Q: What does DFT (r2SCAN) give for MgAg$_{12}$In$_{6}$ (space group R$\bar{3}$, No. 148)?
A: The mean Bader basin volume (Mg) is 6.6 Å³, the mean Bader basin volume (Ag) is 20.5 Å³ and the mean Bader basin volume (In) is 21.3 Å³.

Task: estimate the DFT (r2SCAN) result for Yb3SiO (space group Pnma).
Answer: mean Bader basin volume (Yb) 17.1 Å³, mean Bader basin volume (Si) 36.5 Å³ and mean Bader basin volume (O) 12.5 Å³

Task: estimate the r2SCAN+rVV10 result for Tl$_{2}$AgICl$_{4}$ (space group P2/m, No. 10).
Answer: mean Bader basin volume (Tl) 29.0 Å³, mean Bader basin volume (Ag) 23.2 Å³, mean Bader basin volume (I) 33.8 Å³ and mean Bader basin volume (Cl) 26.9 Å³

Task: estimate the DFT (r2SCAN) result for BaPtZnSn$_{2}$ (space group P4/nmm, No. 129).
Answer: mean Bader basin volume (Ba) 26.4 Å³, mean Bader basin volume (Pt) 27.7 Å³, mean Bader basin volume (Zn) 20.0 Å³ and mean Bader basin volume (Sn) 25.1 Å³

Task: estimate the DFT (r2SCAN) result for FeSbS (space group P21/c).
Answer: mean Bader basin volume (Fe) 10.7 Å³, mean Bader basin volume (Sb) 20.9 Å³ and mean Bader basin volume (S) 17.7 Å³

Q: What does DFT (r2SCAN) give for Pd$_{2}$PtCu$_{4}$ (space group Immm, No. 71)?
A: The mean Bader basin volume (Pd) is 15.2 Å³, the mean Bader basin volume (Pt) is 18.1 Å³ and the mean Bader basin volume (Cu) is 11.5 Å³.

Q: What does r2SCAN+rVV10 give for InIBr4 (space group C2/c)?
A: The mean Bader basin volume (In) is 15.2 Å³, the mean Bader basin volume (I) is 45.8 Å³ and the mean Bader basin volume (Br) is 36.4 Å³.

Task: estimate the DFT (r2SCAN) result for RhPt2Cu5 (space group I4/mmm).
Answer: mean Bader basin volume (Rh) 14.7 Å³, mean Bader basin volume (Pt) 17.4 Å³ and mean Bader basin volume (Cu) 10.6 Å³

Task: estimate the r2SCAN+rVV10 result for K$_{6}$Au$_{2}$ICl$_{3}$ (space group C2/m, No. 12).
Answer: mean Bader basin volume (K) 21.8 Å³, mean Bader basin volume (Au) 50.2 Å³, mean Bader basin volume (I) 56.2 Å³ and mean Bader basin volume (Cl) 40.3 Å³

Task: estimate the r2SCAN+rVV10 result for La$_{2}$SiO$_{4}$I$_{2}$ (space group P$\bar{1}$, No. 2).
Answer: mean Bader basin volume (La) 20.0 Å³, mean Bader basin volume (Si) 2.7 Å³, mean Bader basin volume (O) 13.8 Å³ and mean Bader basin volume (I) 51.0 Å³

Q: What does r2SCAN+U give for BaCr2(P2O7)2 (space group P-1)?
A: The mean Bader basin volume (Ba) is 24.9 Å³, the mean Bader basin volume (Cr) is 7.6 Å³, the mean Bader basin volume (P) is 2.8 Å³ and the mean Bader basin volume (O) is 15.0 Å³.

Task: estimate the r2SCAN+rVV10 result for Cs2Tl3InBr6 (space group C2/m).
Answer: mean Bader basin volume (Cs) 39.1 Å³, mean Bader basin volume (Tl) 34.0 Å³, mean Bader basin volume (In) 33.9 Å³ and mean Bader basin volume (Br) 42.1 Å³

Q: What does DFT (r2SCAN) give for GdRh$_{4}$B$_{4}$ (space group P4$_{2}$/nmc, No. 137)?
A: The mean Bader basin volume (Gd) is 14.9 Å³, the mean Bader basin volume (Rh) is 14.8 Å³ and the mean Bader basin volume (B) is 7.8 Å³.

Q: What does DFT (r2SCAN) give for Th$_{2}$Zn$_{2}$In (space group Cmmm, No. 65)?
A: The mean Bader basin volume (Th) is 26.4 Å³, the mean Bader basin volume (Zn) is 19.7 Å³ and the mean Bader basin volume (In) is 29.2 Å³.

Task: estimate the r2SCAN+rVV10 result for AuNb$_{8}$Se$_{20}$ (space group C2/m, No. 12).
Answer: mean Bader basin volume (Au) 21.4 Å³, mean Bader basin volume (Nb) 13.6 Å³ and mean Bader basin volume (Se) 26.4 Å³

Task: estimate the DFT (r2SCAN) result for NaPuSeS (space group R3m).
Answer: mean Bader basin volume (Na) 9.7 Å³, mean Bader basin volume (Pu) 21.1 Å³, mean Bader basin volume (Se) 37.1 Å³ and mean Bader basin volume (S) 33.6 Å³

Task: estimate the DFT (r2SCAN) result for Sr3Al2WO9 (space group P-3m1).
Answer: mean Bader basin volume (Sr) 14.9 Å³, mean Bader basin volume (Al) 3.2 Å³, mean Bader basin volume (W) 8.3 Å³ and mean Bader basin volume (O) 12.3 Å³

Task: estimate the DFT (r2SCAN) result for LuFe4Ge2 (space group Pnnm).
Answer: mean Bader basin volume (Lu) 14.4 Å³, mean Bader basin volume (Fe) 12.8 Å³ and mean Bader basin volume (Ge) 18.3 Å³

Task: estimate the DFT (r2SCAN) result for In$_{2}$Ga$_{4}$O$_{9}$ (space group P$\bar{3}$c1, No. 165).
Answer: mean Bader basin volume (In) 11.4 Å³, mean Bader basin volume (Ga) 7.3 Å³ and mean Bader basin volume (O) 11.9 Å³

Q: What does DFT (r2SCAN) give for CaGe$_{2}$S$_{4}$ (space group Pnma, No. 62)?
A: The mean Bader basin volume (Ca) is 13.9 Å³, the mean Bader basin volume (Ge) is 15.2 Å³ and the mean Bader basin volume (S) is 31.4 Å³.

Task: estimate the DFT (r2SCAN) result for CaIn$_{5}$ (space group Cmmm, No. 65).
Answer: mean Bader basin volume (Ca) 15.0 Å³ and mean Bader basin volume (In) 28.3 Å³

Q: What does DFT (r2SCAN) give for LaRhAl (space group Pnma)?
A: The mean Bader basin volume (La) is 22.0 Å³, the mean Bader basin volume (Rh) is 28.2 Å³ and the mean Bader basin volume (Al) is 12.6 Å³.

Q: What does DFT (r2SCAN) give for Gd$_{5}$O$_{4}$(TeO$_{3}$)$_{2}$Br$_{3}$ (space group C2/m, No. 12)?
A: The mean Bader basin volume (Gd) is 15.0 Å³, the mean Bader basin volume (Te) is 18.7 Å³, the mean Bader basin volume (Br) is 35.5 Å³ and the mean Bader basin volume (O) is 14.1 Å³.

Q: What does DFT (r2SCAN) give for LiCoPtS$_{4}$ (space group Imma, No. 74)?
A: The mean Bader basin volume (Li) is 3.6 Å³, the mean Bader basin volume (Co) is 9.2 Å³, the mean Bader basin volume (Pt) is 16.1 Å³ and the mean Bader basin volume (S) is 22.8 Å³.